CdAlGaSe3Te [P1], +3% biaxial strain in the (100) plane
functional: DFT-r2SCAN
static dielectric constant: 10

orthorhombic N4TaTiZr2 [No. 25]
functional: rev-vdW-DF2
density of states within about 0.2 eV of the Fermi level: 0.403 states/eV per atom

tetragonal Ga3P2Sb [No. 119], P = 1.5 GPa
functional: PET-MAD-S 1.6+D3(BJ) (machine-learned potential)
mean lattice thermal conductivity at 300 K: 27.30 W/(m K)
lattice thermal conductivity across the c axis at 300 K: 30.98 W/(m K)
mean lattice thermal conductivity at 300 K with a single isotope of each element: 28.41 W/(m K)

rhombohedral AsBi3S6 [No. 160]
functional: r²SCAN+D3(BJ)
hole mass (harmonic mean over directions): 8.320 m_e

monoclinic ordered SnSe0.2Te0.8 [No. 12]
functional: PET-OMat-S (machine-learned potential)
volume: 32 Å³/atom

trigonal Al3As3GaSb [No. 156]
functional: DFT-r2SCAN
remark: without LO-TO splitting
highest zone-center phonon: 377 cm-1

tetragonal ordered Mg0.6Zn0.4S [No. 119]
functional: SevenNet-l3i5 (machine-learned potential)
volume: 22 Å³/atom

tetragonal ordered Sn0.125Ge0.125Si0.75 [No. 111], (001) plane strained biaxially by -1.2%
functional: r²SCANh
calculated band gap: 0.6 eV